Calculated properties

Calculations on the gas-phase reaction SnMe3Et → SnMe3 + Et with PBE0-D3(BJ) yield a Sn-C distance to the leaving ligand in the reactant of 2.159 Å, a total Wiberg-Mayer bond order to the leaving ligand of 0.86, a relaxed force constant of the bond that breaks of 204 N/m, a Bader charge on the leaving ligand in the reactant of -0.38 e and an electronic dissociation energy to unrelaxed fragments of 310 kJ/mol. Calculations on the gas-phase reaction SnMe2(NH2)2 → SnMe(NH2)2 + Me with PBE0-D3(BJ) yield a Sn-C distance to the leaving ligand in the reactant of 2.132 Å, a total Wiberg-Mayer bond order to the leaving ligand of 0.88, a relaxed force constant of the bond that breaks of 224 N/m, a Bader charge on the leaving ligand in the reactant of -0.37 e and an electronic dissociation energy to unrelaxed fragments of 340 kJ/mol. With PBE0-D3(BJ), we obtain for the gas-phase reaction SnEt → Sn + Et a Sn-C distance to the leaving ligand in the reactant of 2.199 Å, a total Wiberg-Mayer bond order to the leaving ligand of 0.94, a relaxed force constant of the bond that breaks of 170 N/m, a Bader charge on the leaving ligand in the reactant of -0.43 e and an electronic dissociation energy to unrelaxed fragments of 240 kJ/mol. Calculations on the gas-phase reaction SnMe4 → SnMe3 + Me with PBE0-D3(BJ) yield a Sn-C distance to the leaving ligand in the reactant of 2.149 Å, a total Wiberg-Mayer bond order to the leaving ligand of 0.88, a relaxed force constant of the bond that breaks of 212 N/m, a Bader charge on the leaving ligand in the reactant of -0.40 e and an electronic dissociation energy to unrelaxed fragments of 333 kJ/mol.